DFT results

| crystal | space group | case | method | electronic band gap from the PBE functional revised for solids (PBEsol) [eV] |
|---|---|---|---|---|
| Zn2Pd2Sr | I4/mmm, tetragonal | compare: mixture | DFT-PBEsol | 0.00 |